Computed values

With HSE12, we obtain for Cd3Hg3Se2Te3S (Cm) (remark: doubtful: it includes the strain energy of another functional's geometry) an energy of mixing ΔE_mix (reference states: Cd3Hg3Se2Te4 and Cd3Hg3Se2S4, both in space group Cm) of 12.42 meV/atom.

Calculations on Cd3Hg3Se2Te2S2 (Cm) with MS1 (remark: doubtful: it includes the strain energy of another functional's geometry) yield an energy of mixing ΔE_mix (reference states: Cd3Hg3Se2Te4 and Cd3Hg3Se2S4, both in space group Cm) of 11.48 meV/atom.